Simulation summary

Within rVV10, VPt2Se4Te2 (space group C2/m, monoclinic) is found to have a density of states N(E) averaged over approximately E_F ± 0.4 eV of 0.551 states/eV per atom, a spin polarization near the Fermi level of 49.28 % and a maximum local spin moment of 1.559 Bohr magnetons.
a La2AgSi(010) slab (space group P21/m, monoclinic) (8.8 Å film) was studied in PBEsol, where its surface energy equals 1.01 J m⁻².
an InAl2AsSb2(010) slab (space group Imm2, orthorhombic) (19.4 Å film) was studied in WC, where its surface energy equals 0.65 J m⁻².
a Heusler ScPd2Al(110) slab (space group Fm-3m, cubic) (4.5 Å film) was studied in mBEEF, where its work function Φ equals 3.77 eV.
Hf2TiRu4Al (space group Pmmm, orthorhombic) was studied in r2SCAN, where its mass density equals 11.28 g/cm³, its avg. NN distance r_NN equals 2.691 angstrom, its lattice constant a equals 3.160 angstrom, its unit-cell edge length b equals 4.404 angstrom, its lattice parameter c equals 8.845 angstrom and its average distance from Hf to its 8 nearest neighbors equals 2.715 angstrom.
Within r2SCAN+SOC, a Nb3TiC2Ge2(11-20) slab (space group P3m1, trigonal) (7.9 Å film) is found to have a density of states N(E) averaged over approximately E_F ± 0.2 eV of 0.489 states/eV per atom.
Within r2SCAN+D3(BJ), HfS2 (hafnium disulphide) (space group R-3m, rhombohedral) is found to have an effective mass of electrons of 0.47 m_0.
WMo2Ru3 (space group P-6m2, hexagonal) was studied in PBEsol+DMFT, where its largest long-lived d-shell local moment in the paramagnetic state equals 0.108 Bohr magnetons and its instantaneous d-shell moment (maximum over sites) equals 1.775 Bohr magnetons.
Within TM, S on the O site (SO) (site 4 of 6) in Ta2GeO6 (space group Cc, monoclinic) (1 in 24) is found to have a calculated largest energy gap near the Fermi level of 2.272 eV and a calculated energy separation between the highest filled and lowest empty states of 2.272 eV.
a Ca3Ag2Ge4(010) slab (space group C2/m, monoclinic) (4.4 Å film) was studied in HSE06 (remark: doubtful: it includes the strain energy of another functional's geometry), where its surface energy equals 0.84 J m⁻².
Nb6CN2 (space group P-31m, trigonal) was studied in vdW-DF3-opt2 (remark: doubtful: it includes the strain energy of another functional's geometry), where its heat of formation equals -0.91 eV per atom.
Within HSE06, Zn on the Fe site (ZnFe) in L10 iron platinum (25% Zn) is found to have a density of states N(E) averaged over approximately E_F ± 0.4 eV of 0.326 states/eV per atom, a spin polarization near the Fermi level of -47.09 %, a total spin magnetic moment of the cell of 11.51 Bohr magnetons and a maximum local spin moment of 3.638 Bohr magnetons.
Within HSE06, a neutral vacancy on the Se sublattice (VSe) (next to 3 Cu and 1 Ti) in TiCu6GeSe8 (space group I-4m2, tetragonal) (32-atom cell) is found to have a density of states N(E) averaged over approximately E_F ± 0.4 eV of 0.360 states/eV per atom.
A freestanding sheet of InSbGeTe4 (space group R3m, rhombohedral) (1 layer) was studied in HSEsol, where its calculated VBM–CBM gap equals 0.71 eV.
ZrF (zirconium(I) fluoride) (space group P42/mmc, tetragonal) was studied in r2SCAN, where its lattice constant a equals 3.762 angstrom, its lattice parameter c equals 4.585 angstrom, its mass density equals 5.643 g/cm³, its avg. NN distance r_NN equals 2.203 angstrom and its average distance from F to its 4 nearest neighbors equals 2.203 angstrom.
Within PBEsol, Si on the As site (SiAs) (site 2 of 4) in ordered AlAs0.8Sb0.2 (space group Cm, monoclinic) (1 in 20) is found to have an energy of substitution of 1.83 eV.
Within HSE06, a Mg2AuAg(110) slab (space group Fm-3m, cubic) (11.5 Å film) is found to have a calculated VBM–CBM gap of 0.00 eV.
Within r2SCAN, CaPdO3 (space group Cmcm, orthorhombic) is found to have a lattice constant a of 3.096 angstrom, a unit-cell edge length b of 9.829 angstrom and a lattice parameter c of 7.367 angstrom.
Within PET-OMat-S (machine-learned potential), a FeCo2(10-10) slab (space group P-3m1, trigonal) (10.2 Å film) is found to have a surface energy of 2.45 J m⁻².
Within PBEsol, Li3SrTa4O12 (space group Im-3) is found to have a density of states N(E) averaged over approximately E_F ± 0.4 eV of 0.138 states/eV per atom.
A (010)-oriented surface of Na2CN2 (sodium cyanamide) (space group C2/m, monoclinic) (4.9 Å film) was studied in HSE06, where its electron affinity equals 1.28 eV.
an ordered CdS0.25Se0.5Te0.25(100) slab (space group I-42m, tetragonal) (9.2 Å film) was studied in HSE06 (remark: doubtful: the cell's symmetry or starting geometry may have kept it from a lower structure), where its electron affinity equals 3.89 eV.
Within PBEsol, Cu on the Si site (CuSi) in chalcopyrite zinc silicon diarsenide (1 in 10) is found to have a calculated largest energy gap near the Fermi level of 0.925 eV and a calculated energy separation between the highest filled and lowest empty states of 0.000 eV. When undoped ZnSiAs2 (chalcopyrite, I-42d) is measured, the band gap is 1.7 eV (298 K).
Within HISS, the neutral H interstitial (H_i) in Pt3In (space group C2/m, monoclinic) (32-atom cell) is found to have a density of states N(E) averaged over approximately E_F ± 0.4 eV of 0.390 states/eV per atom.
Neutral antisite N on the C sublattice (NC) (next to 6 Nb) in Nb6WC2N5 (space group P1, triclinic) (28-atom cell) was studied in r2SCAN, where its average outward relaxation of the first-neighbor shell around the defect equals 0.002 angstrom and its maximum host-atom displacement equals 0.013 angstrom.
Within PET-OMat-S (machine-learned potential), Zn3In (space group Cmcm, orthorhombic) is found to have an average volume per atom of 18.9 A^3/atom.
Within HSE06, Ag2SiSSe2 (space group Cmc21, orthorhombic) is found to have a heat of formation of -0.39 eV per atom.
Within HSE06, a neutral Al-on-Sb antisite (site 2 of 3) in GaAl5As3Sb3 (space group Pm) (48-atom cell) is found to have an average outward relaxation of the first-neighbor shell around the defect of -0.073 angstrom and a maximum host-atom displacement of 0.396 angstrom.
Within rVV10, a neutral I-on-Pb antisite in BaPb2I6 (space group R-3m) (36-atom cell) is found to have a total spin magnetic moment of the cell of 1 Bohr magnetons and a maximum local spin moment of 0.357 Bohr magnetons.
Mg8C8GeN15 (space group P1, triclinic) (middle pair) was studied in r2SCAN, where its shortest Ge–Ge distance equals 2.614 angstrom.
Within BEEF-vdW, Si on the Ge site (SiGe) in HgGeSb2 (space group I-42d, tetragonal) (1 in 10) is found to have an energy of substitution of 0.25 eV.
Within PBEsol, Bi on the Te site (BiTe) (site 2 of 3) in ordered Cd0.8Hg0.2Se0.4Te0.6 (space group Cm, monoclinic) (1 in 9) is found to have an energy of substitution of 1.27 eV.